## intermetallic Sr2PdAg, (110)-cut slab, thickness ~13 Å, Au replacing the outermost Ag atoms
DFT-PBEsol results
remark: doubtful
electronic density of states near the Fermi level (within about 0.2 eV): 0.534 states/eV per atom

## intermetallic FeIr2(100) slab [C2/m], t_film = 18.6 Å
MACE-MPA-0 (machine-learned potential) results
remark: not the ground state
surface energy γ: 2.85 J/m^2